DFT results

* SrCaGa4O8 (Imm2), neutral Ca interstitial, 28-atom cell, from the pure elements: r²SCAN+D3(BJ)-ATM formation energy -0.93 eV
* PtAu (P63/mmc), neutral Au-on-Pt antisite, 48-atom cell, Pt-rich: HSE06 (remark: doubtful: it includes the strain energy of another functional's geometry) formation energy -0.06 eV
* Sr<sub>2</sub>Pt<sub>4</sub>Si<sub>3</sub> (C2), neutral Pt<sub>Si</sub> defect (5-fold site), 36-atom supercell, elemental reference states: PBEsol formation energy 0.82 eV
* CaGa<sub>3</sub>Al (I4mm), neutral Vac<sub>Ca</sub> defect, 25-atom supercell, elemental reference states: MS1 (remark: doubtful: it includes the strain energy of another functional's geometry) formation energy 2.47 eV
* CaPtAl (Pbcm), neutral Pt<sub>Al</sub> defect, 24-atom supercell, elemental reference states: HSE06 (remark: doubtful: it includes the strain energy of another functional's geometry) formation energy 0.31 eV
* Na2YInI6 (R3), neutral Na vacancy (site 2 of 2), 30-atom cell, from the pure elements: PBEsol formation energy 2.57 eV
* Ba<sub>5</sub>Ga<sub>2</sub>Sb (Fmmm), neutral Vac<sub>Ba</sub> defect (site 1 of 3), 32-atom supercell, elemental reference states: PET-MAD-S 1.6 (machine-learned potential) (remark: doubtful: it relaxed to a cell whose proportions differ from the given one's by over 8%) formation energy 0.52 eV
* Na2ScAgF6 (R3), neutral Ag-on-Na antisite (site 1 of 2), 30-atom cell, from the pure elements: r²SCAN+D3(BJ)-ATM (remark: doubtful: it includes the strain energy of another functional's geometry) formation energy 3.98 eV
* Hf<sub>4</sub>GaAsN<sub>2</sub> (P-6m2), neutral Hf<sub>i</sub> defect, 32-atom supercell, elemental reference states: r2SCAN (remark: doubtful) formation energy 1.64 eV
* In<sub>4</sub>GaAlN<sub>6</sub> (P3), neutral Vac<sub>N</sub> defect (next to 1 Ga and 3 In), 36-atom supercell, elemental reference states: HSE06 (remark: doubtful: it includes the strain energy of another functional's geometry) formation energy 1.90 eV
* Cs<sub>2</sub>NbSBr<sub>5</sub> (I4mm), neutral Br<sub>S</sub> defect, 36-atom supercell, elemental reference states: PBEsol formation energy -0.40 eV
* Ti<sub>3</sub>TaRu<sub>3</sub>Co (P4mm), neutral Co<sub>Ru</sub> defect (next to 1 Co, 5 Ru and 8 Ti), 32-atom supercell, elemental reference states: SevenNet-l3i5 (machine-learned potential) formation energy 0.88 eV
* Pb<sub>5</sub>Sn<sub>3</sub>SSe<sub>7</sub> (Pm), neutral Se<sub>Pb</sub> defect (site 2 of 5), 32-atom supercell, elemental reference states: PBEsol formation energy 2.03 eV
* FeNi<sub>2</sub> (P-62m), neutral H<sub>i</sub> defect, 27-atom cell, Fe-rich growth conditions: AM05 (remark: doubtful: it includes the strain energy of another functional's geometry) formation energy -0.25 eV
* Pt2Ni12Si7 (P-6), neutral Pt vacancy (site 1 of 2), 42-atom cell, from the pure elements: PBEsol formation energy 1.18 eV
* Cd<sub>2</sub>HgSe<sub>3</sub> (Cm), neutral Se<sub>i</sub> defect, 30-atom supercell, elemental reference states: TM (remark: doubtful: it includes the strain energy of another functional's geometry) formation energy 1.04 eV
* Mg2Ir2Si (P4/mbm), neutral Si vacancy, 40-atom cell, from the pure elements: HSE06 (remark: doubtful: it includes the strain energy of another functional's geometry) formation energy 2.65 eV
* HfZr<sub>3</sub>N<sub>4</sub> (P-6m2), neutral Vac<sub>N</sub> defect (next to 6 Zr), 32-atom supercell, elemental reference states: r²SCAN+D3(BJ)-ATM formation energy 3.90 eV
* Tl<sub>5</sub>Br<sub>3</sub>I<sub>2</sub> (C2/m), neutral Vac<sub>Br</sub> defect (6-fold site), 30-atom supercell, elemental reference states: HSE06 (remark: doubtful: it includes the strain energy of another functional's geometry) formation energy 3.01 eV
* HfZr<sub>6</sub>In (P-6m2), neutral In<sub>i</sub> defect, 24-atom supercell, elemental reference states: r2SCAN formation energy 2.22 eV
* InGa<sub>2</sub>AlO<sub>6</sub> (R-3), neutral Al<sub>i</sub> defect, 40-atom supercell, elemental reference states: PBEsol formation energy 0.43 eV
* ScInO<sub>3</sub> (R3), neutral Vac<sub>In</sub> defect (site 2 of 2), 40-atom supercell, elemental reference states: rMS-RPBEl (remark: doubtful: it includes the strain energy of another functional's geometry) formation energy 6.74 eV
* MgCd<sub>2</sub>Se<sub>3</sub> (Cm), neutral Vac<sub>Se</sub> defect (site 6 of 6), 24-atom supercell, elemental reference states: r²SCAN+rVV10 formation energy 3.19 eV
* RuSe<sub>2</sub> (Pa-3), neutral Vac<sub>Se</sub> defect, 24-atom cell, Se-rich growth conditions: LDA (remark: doubtful: it includes the strain energy of another functional's geometry) formation energy 4.38 eV
* In7GaP4As4 (Pmm2), neutral In-on-P antisite (next to 1 Ga and 3 In), 32-atom cell, from the pure elements: LDA (remark: doubtful: it includes the strain energy of another functional's geometry) formation energy 1.73 eV
* In<sub>5</sub>Sn<sub>2</sub> (C2/m), neutral Vac<sub>Sn</sub> defect, 28-atom cell, In-rich growth conditions: optB88-vdW (remark: doubtful: it includes the strain energy of another functional's geometry) formation energy 0.07 eV
* EuRhSi<sub>3</sub> (I4mm), neutral Vac<sub>Eu</sub> defect, 25-atom supercell, elemental reference states: PBEsol formation energy 4.48 eV
* Rh3Zn2Al (Cmmm), neutral Al vacancy, 36-atom cell, from the pure elements: PBEsol formation energy 4.74 eV
* HfAgZn14 (Amm2), neutral Zn vacancy (next to 12 Zn), 32-atom cell, from the pure elements: HSE06 (remark: doubtful: it includes the strain energy of another functional's geometry) formation energy 0.42 eV
* Sr2PtAl (R3m), neutral Pt vacancy, 28-atom cell, from the pure elements: r2SCAN formation energy 3.18 eV
* SrZrN<sub>2</sub> (R-3m), neutral Vac<sub>Sr</sub> defect, 52-atom supercell, elemental reference states: PBEsol (remark: doubtful) formation energy 4.14 eV
* Y<sub>3</sub>Ru<sub>3</sub>Ga<sub>8</sub> (C2/m), neutral Ga<sub>Ru</sub> defect (6-fold site), 28-atom supercell, elemental reference states: PBEsol formation energy 0.14 eV